{"formula": "GaN", "case": "manganese atom occupying a gallium lattice site complexed with a vacancy on the nitrogen sublattice, charge 0, spin 5/2, about Cs symmetry, nucleus: Ga with 4 N at 1.94 to 1.97 Å, 5.13 Å from the atom with the most spin", "xc": "HSE", "remark": "the isotropic part lacks core polarization", "isotropic ⁶⁹Ga hyperfine coupling a [MHz]": 4.36, "axial ⁶⁹Ga hyperfine coupling b (A∥ = a + 2b) [MHz]": 0.53}
{"formula": "beta-Ga2O3", "sg": "C2/m", "case": "calcium atom occupying a gallium lattice site complexed with a vacancy on the gallium sublattice, charge -1, spin 1/2, on the Ga site with 4 O at a mean 1.84 Å and the Ga site with 6 O at a mean 2.00 Å, about C1 symmetry, nucleus: Ga with 5 O at 1.87 to 2.05 Å, 3.85 Å from the atom with the most spin", "xc": "HSE", "remark": "the isotropic part lacks core polarization", "isotropic ⁶⁹Ga hyperfine coupling a [MHz]": -7.05, "axial ⁶⁹Ga hyperfine coupling b (A∥ = a + 2b) [MHz]": 0.65}